At the HISS level, a two-dimensional crystal of Se2 Te1 in C2 (5 layers) shows a valence band maximum below the vacuum level of 5.76 eV.